{"compound": "α-cristobalite SiO2(101) with 4.9 single silanols per nm²", "system": "reaction Mg-O-H* + SiMe3(NMe2) → Mg-O-SiMe3* + HNMe2 (next cycle's ligand exchange; following O-H* + MgCp2 → O-Mg(C5H5)* + CpH and then O-Mg(C5H5)* + H2O → O-Mg(OH)* + CpH; the grafted Mg is bonded to two O and one OH of the surface), 1.63 nm² cell", "method": "r2SCAN+rVV10", "remark": "the reference surface relaxed to a lower form; the starting fragment isn't quite the equation's", "calculated gap of the thin slab with its surface states (before the step) [eV]": 5.73}
{"compound": "monoclinic hafnium(IV) oxide", "space_group": "P2₁/c", "system": "complex formed by a S-on-O substitution and a Sn-on-Hf substitution, charge 0, on the O site with 3 Hf at 2.04 to 2.14 Å, atom: Sn with 5 O at 2.01 to 2.20 Å and 1 S at 2.31 Å, part of the defect", "method": "DFT-r2SCAN", "Bader charge of Sn (ground state) [e]": 2.38}
{"compound": "clean Ir(111)", "system": "Si atom (bonded to 4 Br, and to Ir of the surface) of intact adsorbed SiBr4, θ = 0.98 nm⁻²", "method": "r2SCAN ΔSCF on r2SCAN+rVV10 geometries", "remark": "its lab check passed, but had no case like this; at best metastable, as a reacted form is lower", "core-level Si 2p3/2 binding energy (from the Fermi level, calibrated to one measured line) [eV]": 101.12}
{"compound": "*CH₃OH → *CH₃O + *H on CH₂CHCH₂*-precovered Ru(0001), 2.9 CH₂CHCH₂* nm⁻²", "system": "slab area 1.02 × 10⁻¹⁴ cm² per cell", "method": "harmonic transition-state theory on r2SCAN+rVV10//rev-vdW-DF2", "remark": "the same calculation in rev-vdW-DF2 missed its lab check on clean surfaces' barriers", "log10 of the forward rate constant in s⁻¹ (200 °C)": 7.8, "log10 of the forward rate constant in s⁻¹ (300 °C)": 8.4, "log10 of the forward rate constant in s⁻¹ (400 °C)": 8.8, "log10 of the backward rate constant in s⁻¹ (300 °C, per site at unit coverages)": 1.0}
{"compound": "amorphous InGaZnO4 of low density (4.75 g/cm³)", "system": "O atom (of those within 4 Å) whose 1s level changes most at an O vacancy (charge +2)", "method": "r2SCAN with half a core hole", "remark": "such values missed their lab check; a learned potential made the glass; some sites aren't minima in HSE06; some sites include a lasting rearrangement of the glass", "scatter (1σ) of the shift of the centroid of the O K-edge absorption (over 36 sites) [eV]": 0.26, "shift of the centroid of the O K-edge absorption (relative to the same atom without the defect, mean over the 3 sites where it's bonded to 2 Ga and 1 Zn) [eV]": -0.04, "shift of the centroid of the O K-edge absorption (relative to the same atom without the defect, mean over the 5 sites where it's bonded to 2 In and 1 Ga) [eV]": -0.03, "shift of the centroid of the O K-edge absorption (relative to the same atom without the defect, mean over the 3 sites where it's bonded to 3 In and 1 Zn) [eV]": -0.32, "shift of the centroid of the O K-edge absorption (relative to the same atom without the defect, mean over the 6 sites where it's bonded to 1 In and 2 Ga) [eV]": -0.21, "shift of the centroid of the O K-edge absorption (relative to the same atom without the defect, mean over the 5 sites where it's bonded to 1 In, 1 Ga and 1 Zn) [eV]": -0.09}
{"compound": "short-circuited W(110)/ZrO₂(001)/W(110) capacitor with a polar Pca2_1 film", "system": "8 cation planes thick, bcc W strained to fit the film, abrupt single-domain model, polarization counted from cubic fluorite, with 1/2 N added for each outermost cation at its top interface, at the top electrode", "method": "PBEsol with a finer k-mesh on r2SCAN+rVV10 geometries", "remark": "the same calculation in r2SCAN+rVV10 missed its lab check; includes any change in the interface's bonding", "change in the electron barrier on polarization switching (pointing away from the electrode minus toward it) [eV]": -0.01}
{"compound": "4H-carborundum", "space_group": "P6₃mc", "system": "complex formed by a S-on-C substitution and an interstitial F atom, 4H polytype, charge +1, on the C site with 4 Si at 1.88 to 1.90 Å, atom: Si with 3 C at 1.87 to 1.88 Å, 1 F at 1.91 Å and 1 S at 2.25 Å, 1.9 Å from the defect", "method": "DFT-r2SCAN", "Bader charge of Si (ground state) [e]": 2.74, "change in the Bader charge of Si (from the perfect crystal) [e]": 0.01}
{"compound": "Al3Sc", "space_group": "Pm-3m", "system": "randomly placed Ni atoms on Al sites, 2.9 per 100 lattice sites, or 4% of the Al sites", "method": "DFT-PBEsol", "shortest distance from Ni to the nearest Ni [Å]": 2.97, "shortest distance from Ni to the nearest Sc [Å]": 2.84, "shortest distance from Ni to the nearest Al [Å]": 2.64, "shortest distance from Sc to the nearest Sc [Å]": 3.97, "shortest distance from Sc to the nearest Al [Å]": 2.75, "shortest distance from Al to the nearest Al [Å]": 2.70}
{"compound": "gallium mononitride", "system": "complex formed by a B-on-Ga substitution and a Li-on-Ga substitution, charge -1, spin 1/2, about C1 symmetry, nucleus: Ga with 4 N at 1.93 to 2.00 Å, 4.38 Å from the atom with the most spin", "method": "PBEsol on HSE06 geometries", "remark": "the isotropic part lacks core polarization", "isotropic ⁶⁹Ga hyperfine coupling a [MHz]": 25.2, "axial ⁶⁹Ga hyperfine coupling b (A∥ = a + 2b) [MHz]": 8.06}
{"compound": "gas-phase ion-pair formation e⁻ + GeH(NMe2) → GeH⁻ + NMe2⁺ (rearranged) + e⁻", "method": "PBE0-D3(BJ)//ωB97X-D3(BJ)", "remark": "not checked against measurements", "thermochemical threshold energy at 0 K [eV]": 7.89}
{"compound": "Si(110), with one H on each top Si atom", "system": "surface Si atom (bonded to 3 Si, and to O of the adsorbate; 0.2 Å above the adsorbate-free surface's top heavy atom) beside reacted RuO4 (split into HO3Ru (with H from the slab, on Si) and O (on Si)), coverage 0.80 per nm²", "method": "HSE06 ΔSCF on r2SCAN+rVV10 geometries", "remark": "its lab check passed, but had no case like this; other products may be lower", "core-level Si 2p3/2 binding energy (from the vacuum level of the adsorbate-free surface, calibrated to one measured line) [eV]": 104.70, "core-level Si 2p3/2 binding-energy shift (relative to the substrate's own line) [eV]": 0.74}
{"compound": "monoclinic zirconium(IV) oxide", "space_group": "P2₁/c", "system": "Cl-on-O substitution, 3-fold Zr-coordinated O site, mean distance 2.09 Å, total magnetic moment 0 μB for q = +3 and 1 μB for q = +2, metastable configuration for q = +2", "method": "DFT-HSE06", "remark": "it has rearranged away from the named sites; the same atoms are lower as another defect; one charge is never the lowest (negative U); one vibration describes it poorly; from an extrapolated curve; such barriers missed their lab check, and real ones can be far lower", "classical capture barrier from the configuration-coordinate curves (electron capture at charge +3) [eV]": 0.11, "Marcus capture barrier (electron capture at charge +3) [eV]": 0.16}
{"compound": "reaction CH₃CH(CH₃)OH* → CH₃C(CH₃)OH* + H* on Mo(110) with 1.1 toluene per nm² preadsorbed", "system": "slab area 1.75 × 10⁻¹⁴ cm² per cell", "method": "optB88-vdW//rev-vdW-DF2", "remark": "the same calculation in rev-vdW-DF2 missed its lab check on clean surfaces' barriers; any barrier to entering the layer is left out", "energy of the transition state relative to the gas-phase reactant [eV]": -0.05}
{"compound": "bare anatase TiO2(001)", "system": "etch step *TiF2 + HF(g) → *TiF2-F + H (on 1 F) (HF splitting its H-F bond; once the site has reacted with 2 HF), 1.28 nm² cell", "method": "ωB97M-V//r2SCAN+rVV10", "remark": "not checked against measurements; other bonds change too; the product isn't quite the equation's; the surface is metastable, as it has a lower form", "reaction energy (from the separated reactants to the product) [eV]": -0.75}
{"compound": "tetragonal (P42/nmc) ZrO₂:Al with Al at a cation-site fraction of 12.5% and compensating V_O at an O-site fraction of 3.12%", "system": "in-plane cell vectors of the polar phase's (111) plane scaled by -2% biaxial strain, own orientation of lowest energy, one special quasi-random Zr₂₈Al₄O₆₂ cell", "method": "HSE06 on r2SCAN+rVV10 geometries", "remark": "not checked against measurements; the tetragonal cell is distorted, and is tetragonal only on average", "calculated band gap (counting any defect levels) [eV]": 5.4}
{"compound": "Y-O bond-breaking step in the wet etch of Y(OH)₂(H₂O)-OSi(OH)₃ (cluster model of Y silicate) by aqueous HF with H₃O⁺", "system": "microsolvated by 3 additional H2O, c(preassociated etchant) = 1 mol/L, entering ligand first adds to the metal center", "method": "ωB97M-V/C-PCM//B3LYP-D4", "remark": "this method missed its lab check; the change with temperature is unreliable; the metal has fewer neighbors than in many solids, so may react far more easily than its film; the metal may hold too few waters; ωB97M-V's barriers on metals are below measured ones; forms with a further bridge, which can be much lower, were left out", "log10 of the Eyring rate per bond in s⁻¹ (80 °C, 1 mol/L of preassociated etchant)": 6.5}